Calculated properties

compound & symmetry & theory & density [g/cm^3] & formation energy with respect to competing phases [meV per atom] & E_coh per atom [eV per atom] \\
\hline
RbCrO2 & R-3m & PBE & 5.31 & 153 & 4.42 \\
CrCs3O4F & I4/mcm, No. 140 & r2SCAN & 4.49 & -7 & 4.30 \\